Simulation summary

A sulfur dopant on an oxygen site (S_O) in monoclinic HfO2 (on O bonded to 3 Hf at 2.08 Å on average, magnetization 1 μB per cell at charge +3 and 0 μB per cell at charge +2) was studied in DFT-r2SCAN (remark: it has rearranged away from the named sites; one charge is never the lowest (negative U); such values missed their lab check), where its effective mode energy in charge state +3, one-dimensional +3/+2 configuration coordinate equals 37 meV, its E_rel (q = +2, from the q = +3 geometry) equals 1.21 eV, its Huang-Rhys parameter for charge state +2, from the relaxed geometry of charge state +3 equals 37, its effective mode energy in charge state +2, one-dimensional +3/+2 configuration coordinate equals 28 meV and its PL band width W(0 K) for electron capture by the +3 state equals 0.40 eV.